a-InGaZnO (In:Ga:Zn = 2:3:1), O atom (bonded to 1 In and 2 Ga; 3.31 Å from the defect) at an O vacancy holding one H (charge +1; as H on metal; the missing O was bonded to 2 In, 1 Ga and 1 Zn; nearest metals Ga at 2.1 Å, In at 2.2 Å, Zn at 2.3 Å, In at 2.9 Å and Ga at 3.5 Å) | r²SCAN (remark: not checked against measurements; a learned potential made the glass; without the cell's charged background, about 0.2 eV higher per unit of positive charge; with the core hole its sign may differ) | initial-state O 1s binding energy relative to the average for oxygen in the defect-free film: 0.20 eV | initial-state O 1s core-level shift (CLS) from the same atom's binding energy in the pristine structure: -0.08 eV
amorphous In2O3, O atom (bonded to 4 In; 4.00 Å from the defect) at interstitial H (charge -1; as a hydroxyl; nearest metals In at 2.6 Å, In at 2.7 Å, In at 2.7 Å, In at 2.9 Å and In at 3.5 Å) | r²SCAN (remark: not checked against measurements; a learned potential made the glass; it may ionize in a larger cell; metals trap two of the electrons, and in HSE06 such forms are almost never as stable as charge +1; includes a lasting rearrangement of the glass; without the cell's charged background, about 0.2 eV higher per unit of positive charge; with the core hole its sign may differ) | initial-state O 1s binding energy relative to the average for oxygen in the defect-free film: -0.21 eV | initial-state O 1s core-level shift (CLS) from the same atom's binding energy in the pristine structure: -0.24 eV
amorphous In-Zn-O with In:Zn = 1:1, O atom (bonded to 2 In and 2 Zn; 3.85 Å from the defect) at an O vacancy (charge +2; the missing O was bonded to 2 In and 2 Zn; nearest metals Zn at 2.4 Å, In at 2.5 Å, Zn at 2.7 Å, In at 2.8 Å and Zn at 2.9 Å) | r²SCAN (remark: not checked against measurements; a learned potential made the glass; without the cell's charged background, about 0.2 eV higher per unit of positive charge; with the core hole its sign may differ) | initial-state O 1s binding energy relative to the average for oxygen in the defect-free film: 0.03 eV | initial-state O 1s core-level shift (CLS) from the same atom's binding energy in the pristine structure: 0.30 eV
low-density a-InGaZnO4 model with ρ = 5.53 g·cm⁻³, O atom (bonded to 2 In and 1 Zn; 3.91 Å from the defect) at interstitial H (charge +1; as a hydroxyl; nearest metals In at 2.5 Å, In at 2.6 Å, Ga at 2.9 Å, In at 3.2 Å and In at 3.5 Å) | r²SCAN (remark: not checked against measurements; a learned potential made the glass; without the cell's charged background, about 0.2 eV higher per unit of positive charge; with the core hole its sign may differ) | initial-state O 1s binding energy relative to the average for oxygen in the defect-free film: -0.11 eV | initial-state O 1s core-level shift (CLS) from the same atom's binding energy in the pristine structure: 0.20 eV
a-InGaZnO (In:Ga:Zn = 3:2:1), O atom (bonded to 1 In, 1 Ga and 1 Zn; 2.87 Å from the defect) at interstitial H (charge -1; as H on metal; nearest metals Zn at 1.7 Å, In at 1.8 Å, In at 2.6 Å, In at 3.3 Å and Ga at 3.7 Å) | r²SCAN (remark: not checked against measurements; a learned potential made the glass; usually not the lowest form at this charge; without the cell's charged background, about 0.2 eV higher per unit of positive charge; with the core hole its sign may differ) | initial-state O 1s binding energy relative to the average for oxygen in the defect-free film: -0.43 eV | initial-state O 1s core-level shift (CLS) from the same atom's binding energy in the pristine structure: 0.02 eV
amorphous Ga-Zn-O with Ga:Zn = 1:2, O atom (bonded to 1 Ga and 3 Zn; 3.93 Å from the defect) at interstitial H (charge -1; as H on metal; nearest metals Zn at 1.6 Å, Zn at 1.6 Å, Ga at 3.0 Å, Zn at 3.5 Å and Zn at 3.6 Å) | r²SCAN (remark: not checked against measurements; a learned potential made the glass; usually not the lowest form at this charge; includes a lasting rearrangement of the glass; without the cell's charged background, about 0.2 eV higher per unit of positive charge; with the core hole its sign may differ) | initial-state O 1s binding energy relative to the average for oxygen in the defect-free film: 0.35 eV | initial-state O 1s core-level shift (CLS) from the same atom's binding energy in the pristine structure: 0.10 eV
amorphous Ga-Zn-O with Ga:Zn = 2:1, O atom (bonded to 2 Ga; 1.63 Å from the defect) at interstitial H (charge -1; as a hydroxyl; nearest metals Zn at 2.3 Å, Ga at 2.4 Å, Ga at 2.5 Å, Zn at 2.6 Å and Ga at 3.3 Å) | r²SCAN (remark: not checked against measurements; a learned potential made the glass; it may ionize in a larger cell; metals trap two of the electrons; without the cell's charged background, about 0.2 eV higher per unit of positive charge; with the core hole its sign may differ) | initial-state O 1s binding energy relative to the average for oxygen in the defect-free film: -0.60 eV | initial-state O 1s core-level shift (CLS) from the same atom's binding energy in the pristine structure: 0.06 eV
amorphous Ga-Zn oxide (Ga:Zn = 1:1), O atom (bonded to 3 Ga; 2.60 Å from the defect) at an O vacancy (charge +2; the missing O was bonded to 2 Ga and 1 Zn; nearest metals Zn at 2.1 Å, Ga at 2.1 Å, Ga at 2.5 Å, Ga at 3.1 Å and Ga at 3.7 Å) | r²SCAN (remark: not checked against measurements; a learned potential made the glass; includes a lasting rearrangement of the glass; without the cell's charged background, about 0.2 eV higher per unit of positive charge; with the core hole its sign may differ) | initial-state O 1s binding energy relative to the average for oxygen in the defect-free film: 0.82 eV | initial-state O 1s core-level shift (CLS) from the same atom's binding energy in the pristine structure: 0.25 eV
a-InGaZnO (In:Ga:Zn = 1:1:4), O atom (bonded to 4 Zn; 2.86 Å from the defect) at an O vacancy with one H 3.8 Å away (charge -1; as H on metal; the missing O was bonded to 1 In, 1 Ga and 2 Zn; the metals nearest to the vacant site are Zn at 1.6 Å, In at 1.6 Å, Zn at 2.1 Å, Zn at 2.4 Å and Ga at 2.9 Å) | r²SCAN (remark: not checked against measurements; a learned potential made the glass; it may ionize in a larger cell; metals trap two of the electrons, and in HSE06 such forms are almost never as stable as charge +1; without the cell's charged background, about 0.2 eV higher per unit of positive charge; with the core hole its sign may differ) | initial-state O 1s binding energy relative to the average for oxygen in the defect-free film: 0.21 eV | initial-state O 1s core-level shift (CLS) from the same atom's binding energy in the pristine structure: 0.19 eV
a-InGaZnO (In:Ga:Zn = 2:1:1), O atom (bonded to 3 In and 1 Ga; 3.38 Å from the defect) at an O vacancy holding one H (charge +1; as H on metal; the missing O was bonded to 1 In, 2 Ga and 1 Zn; nearest metals Ga at 1.8 Å, Zn at 1.8 Å, In at 2.2 Å, Ga at 2.9 Å and In at 3.7 Å) | r²SCAN (remark: not checked against measurements; a learned potential made the glass; without the cell's charged background, about 0.2 eV higher per unit of positive charge; with the core hole its sign may differ) | initial-state O 1s binding energy relative to the average for oxygen in the defect-free film: 0.01 eV | initial-state O 1s core-level shift (CLS) from the same atom's binding energy in the pristine structure: -0.15 eV
amorphous In-Zn-O with In:Zn = 2:1, O atom (bonded to 4 In; 3.54 Å from the defect) at an O vacancy (charge 0; the missing O was bonded to 4 In; nearest metals In at 1.7 Å, In at 2.4 Å, In at 2.5 Å, In at 2.8 Å and Zn at 3.7 Å) | r²SCAN (remark: not checked against measurements; a learned potential made the glass; includes a lasting rearrangement of the glass; with the core hole its sign may differ) | initial-state O 1s binding energy relative to the average for oxygen in the defect-free film: 0.50 eV | initial-state O 1s core-level shift (CLS) from the same atom's binding energy in the pristine structure: 0.19 eV